Simulation summary

According to r²SCAN, a Gd3Si5 contact to O-terminated diamond(001) has an interface energy of -3.34 J/m². According to r²SCAN, Ca on AlN(10-10) has an interface energy of 1.33 J/m². According to r²SCAN, a RhSi contact to In2AsP(001) has an interface energy of 1.23 J/m². According to r²SCAN, a HfC contact to ZnO(0001) has an interface energy of -4.11 J/m². At the r²SCAN level, RhBi2 on ZnO(0001) shows an interface energy of 1.24 J/m². At the r²SCAN level, LaH2 on 4H-SiC(000-1) shows an interface energy of 1.85 J/m². At the r²SCAN level, a Ta3Sn contact to 3C-SiC(110) shows an interface energy of 1.62 J/m². According to r²SCAN, a VPt3 contact to β-Ga2O3(010) has an interface energy of 1.31 J/m². At the r²SCAN level, a VRh3 contact to GaSb(110) shows an interface energy of 0.46 J/m². According to r²SCAN, a Sc contact to ZnTe(001) has an interface energy of -1.32 J/m². According to r²SCAN, NiSi on Si(111), with segregated Ir has an interface energy of 0.60 J/m². According to r²SCAN, a V3Rh contact to InGaAs2(001) has an interface energy of 1.03 J/m². According to r²SCAN, a NbSi2 contact to GaN(000-1) has an interface energy of 1.39 J/m². At the r²SCAN level, a Sn contact to AlAs(110) shows an interface energy of 0.66 J/m². According to r²SCAN, a CaSi contact to Si(001), with In segregation has an interface energy of 0.49 J/m². According to r²SCAN, Hf2Si on Si(001), with segregated Te has an interface energy of 1.14 J/m². According to r²SCAN, a CoP contact to ZnO(0001) has an interface energy of 1.09 J/m². At the r²SCAN level, a Co2Si contact to CdSe(000-1) shows an interface energy of 1.35 J/m². According to r²SCAN, a RuB2 contact to CdS(0001) has an interface energy of 1.50 J/m². According to r²SCAN, a Pd2Si contact to ZnS(001) has an interface energy of 1.36 J/m². At the r²SCAN level, a Ta5B6 contact to O-terminated diamond(001) shows an interface energy of -2.80 J/m². According to r²SCAN, a BeAu contact to O-terminated diamond(001) has an interface energy of -4.23 J/m². According to r²SCAN, a WNi4 contact to Si(110) has an interface energy of -0.73 J/m². At the r²SCAN level, a HfZn2 contact to Si(111) shows an interface energy of 0.50 J/m².